cubic ZrN in Fm3̄m, in hydrostatic tension by r2SCAN (remark: past the first instability in r2SCAN) → strain energy (at 8% mean linear strain) 440.9 meV/atom, strain energy (at 10% mean linear strain) 648.6 meV/atom, strain energy (at 12% mean linear strain) 880.2 meV/atom, strain energy (at 14% mean linear strain) 1130.1 meV/atom, strain energy (at 16% mean linear strain) 1393.7 meV/atom, strain energy (at 18% mean linear strain) 1666.9 meV/atom